near-interfacial oxygen vacancy in the HfO2/GaN(0001) system, 0.8 Å into the amorphous HfO2 from interface 1, the Ga face, (0001), of GaN against HfO2, total charge +2, reaction: H in the O vacancy + H on a nearby anion → the vacancy + H2 by r2SCAN + harmonic transition-state theory (remark: one path at one site in one model; may include a change elsewhere in the stack; only H's modes are counted; no tunnelling; not checked against measurements) → ratio of reverse rate constants for H and D, k_r(H)/k_r(D), at 125 °C 1.9, ratio of reverse rate constants for H and D, k_r(H)/k_r(D), at 400 °C 1.8